DFT results

Crystal  Case  Method  Remark  ¹⁷O quadrupolar coupling constant C_Q [MHz]
amorphous InGaZnO4 of low density (5.24 g/cm³)  O atom (bonded to 3 In and 1 Zn; 3.34 Å from the defect) at interstitial H (charge +1; as a hydroxyl; nearest metals Zn at 2.4 Å, In at 2.5 Å, In at 2.7 Å, In at 2.7 Å and Zn at 3.6 Å)  LAK on r²SCAN geometries  such values missed their lab check; a learned potential made the glass  -3.19